We ran vdW-DF3-opt2 on Ni2AuIn2 in P4/mbm and found that its density of states within about 0.2 eV of the Fermi level is 0.518 states/eV per atom.

We ran GGA-PBEsol on an In_Sn center in SnGe5Se5Te in P3m1 (substituted fraction x = 1/4) (remark: doubtful: it relaxed to a cell whose proportions differ from the given one's by over 8%) and found that its substitution energy is 0.2 eV.

When the (010) surface of FeCoSi in Pnma (7.4 Å film) is calculated with HSE, the density of states within about 0.2 eV of the Fermi level is 0.209 states/eV per atom, the spin polarisation near the Fermi level is -1.01 % and the largest spin moment on one atom is 3.131 μB.

We ran GGA-PBEsol on a Pt_Au center (site 1 of 3) in La2Au4Al3Si in P-4m2 (substituted fraction x = 1/16) and found that its density of states within about 0.4 eV of the Fermi level is 0.511 states/eV per atom.

When Be4SO3 in Imma is calculated with r²SCAN (remark: doubtful: the cell and its end members may not have kept one structure), the energy of mixing from BeO and BeS in the P42/mnm structure is 223.8 meV/atom.

We ran rev-vdW-DF2 on YbNi2Ge2 in I4/mmm and found that its density of states within about 0.2 eV of the Fermi level is 0.626 states/eV per atom.

We ran HISS on ordered InP0.5As0.5(100) surface in Pca2_1 (slab thickness = 10.9 Å) and found that its ionization energy is 5.6 eV.

When a Rh_Pt center in Pt2Si3 in P6_3/mmc (x_Rh = 25%) is calculated with HISS, the density of states within about 0.4 eV of the Fermi level is 0.206 states/eV per atom.